At the r2SCAN level, a Ga atom (neighbours O at 1.84, 1.86, 1.87 and 1.88 Å; nearest metal Zn at 2.97 Å; 4.47 Å from the defect) at an O vacancy (charge +1; the missing O was bonded to 1 Ga and 2 Zn; nearest metals Ga at 1.6 Å, Zn at 2.0 Å, Zn at 2.4 Å, Ga at 2.7 Å and Ga at 2.7 Å) in amorphous InGaZnO4 quenched at 270 K/ps (remark: a learned potential made the glass; this form is never the stable one in HSE06) shows an atomic s spin population ρs in the PAW sphere of 0.004 electrons, a spin-up minus spin-down p occupancy of the atom's PAW sphere of 0.004 electrons and a d spin density integrated over the atom's PAW sphere of 0.001 electrons.